compound & symmetry & case & functional & remark & principal ¹⁴N hyperfine value (smallest in size) [MHz] & principal ¹⁴N hyperfine value (middle in size) [MHz] & principal ¹⁴N hyperfine value (largest in size) [MHz] & core-polarization part of the isotropic ¹⁴N hyperfine coupling [MHz] \\
\hline
aluminium nitride & - & Hf replacing Al adjacent to Zn replacing Al, charge -1, spin 1/2, about Cs symmetry, nucleus: N with 3 Al at 1.87 to 1.89 Å and 1 Hf at 2.13 Å, 2.13 Å from the atom with the most spin & HSE & rough, as it's sensitive to the k-mesh & 4.42 & 4.60 & 8.41 & -0.63 \\
gallium mononitride & - & Fe replacing Ga adjacent to Ge replacing Ga, charge 0, spin 2, about C1 symmetry, nucleus: N with 1 Ge at 1.83 Å, 2 Ga at 1.95 Å and 1 Fe at 2.10 Å, 2.1 Å from the atom with the most spin & HSE & - & 2.13 & 2.51 & 4.04 & -0.39 \\
β-Si3N4 & P63/m & B on Si's site next to Ti on Si's site, charge 0, spin 1/2, about Cs symmetry, nucleus: N with 1 B at 1.63 Å, 1 Si at 1.78 Å and 1 Ti at 1.96 Å, with the most spin & HSE & - & -7.61 & -8.78 & 96.3 & -35.4 \\
h-boron nitride & #194 & Al replacing B, at the measured lattice, charge -1, spin 1/2, about Cs symmetry, nucleus: N with 2 B at 1.41 Å and 1 Al at 1.78 Å, 3.63 Å from the atom with the most spin, mean of 2 alike & HSE & this charge is never the stable one & 2.99 & 3.03 & 4.58 & -0.30 \\
diamond cubic Si & Fd-3m & S on Si's site next to interstitial N, charge 0, spin 1/2, about Cs symmetry, nucleus: N with 3 Si at 1.71 to 1.77 Å, part of the defect, 5.34 Å from the atom with the most spin & HSE & the cell is far too small for this state & 0.79 & 0.83 & 1.34 & -0.14 \\
monoclinic hafnium(IV) oxide & - & Si replacing Hf adjacent to a N interstitial, charge +2, spin 1/2, about C1 symmetry, nucleus: N with 2 O at 1.30 to 1.32 Å and 1 Si at 1.78 Å, part of the defect and with the most spin & HSE & - & 2.74 & 3.18 & 115 & -37.2 \\